Computed values

- orthorhombic Cu5InLa12 [Immm, no. 71]: r2SCAN density of electronic states at εF 1.04 per eV per atom